Computed values

| compound | space group | system | theory | ground-state partial charge on hafnium from Bader analysis [e] | change in Hf Bader charge relative to the perfect crystal [e] |
|---|---|---|---|---|---|
| monoclinic HfO2 | P21/c | Sn on Hf's site next to interstitial O, charge -2, atom: Hf with 8 O at 2.05 to 2.37 Å, 2.1 Å from the defect | DFT-r2SCAN | 2.62 | -0.03 |